With DFT (PBEsol), we obtain for a Ru₅AuGa₆(001) slab [Immm, No. 71] (d_slab = 19.1 Å) a density of electronic states g(E) within roughly 0.2 eV on either side of the Fermi level of 0.620 states/eV per atom.

Calculations on TlNiGaF₆ [P312, No. 149] with PET-OMat-S (machine-learned potential) yield an isotropic shear modulus μ (Hill approximation) of 15.28 GPa, an E_VRH of 40.60 GPa, a second-order elastic constant C11 of 78.94 GPa, a second-order elastic constant C12 of 39.91 GPa, a second-order elastic constant C13 of 24.34 GPa and a second-order elastic constant C33 of 43.56 GPa.

Calculations on the (100) surface of Pb4S3Se [P21/m] (7.9 Å film) with MS0 (remark: doubtful: it includes the strain energy of another functional's geometry) yield a surface energy per unit area of 0.34 J/m^2.

Calculations on a Nb-for-Sc substitution in Sc₂PdCu₂ [P4/mbm, No. 127] (substitution level 1/12) with PET-OMAD-S (machine-learned potential) yield a substitution energy of 1.14 eV.

Calculations on a (100) film of LaAgAsF (about 8 Å thick (on the ordered crystal's own axes)) with DFT (r2SCAN) yield an ionization potential of 3.72 eV.

With r2SCANh, we obtain for a neutral S-on-As antisite in KAsS3 [P21] (30-atom cell) (remark: doubtful) a computed width of the largest electronic gap close to E_F of 1.238 eV.

Calculations on a neutral B interstitial in Ta5Al3 [Fmmm] (32-atom cell) with DFT (r2SCAN) yield a density of electronic states g(E) within roughly 0.4 eV on either side of the Fermi level of 0.456 states/eV per atom.

With WC, we obtain for a Pb₂CdSeTe₂(11-20) slab [P3m1, No. 156] (d_slab = 6.6 Å) an ionization potential of 4.80 eV.

Calculations on CaRhGeSi₂ [I4mm, No. 107] with SCAN+rVV10 yield a computed electronic band gap of 0.00 eV.

Calculations on a Cl-for-Br substitution in a sheet of ZrS₂Br₂ (dopant: Cl, 25%) with DFT (r2SCAN) (remark: doubtful: the result may have an error that comes from the set-up or the analysis) yield an electron affinity χ of 4.58 eV.

Calculations on LaPtSiGe [Amm2, No. 38] with mBEEF yield an E_f of -1.05 eV/atom.

With DFT (PBEsol), we obtain for a neutral Pt-on-Fe antisite defect in Fe₄Pt₃Pd [P4/mmm, No. 123] (cell size N_atoms = 32) a density of electronic states g(E) within roughly 0.4 eV on either side of the Fermi level of 0.789 states/eV per atom, a spin polarization near E_F of -34.31 %, a total magnetization of the cell of 49.58 Bohr magnetons and a max. atomic spin moment m_s of 2.972 Bohr magnetons.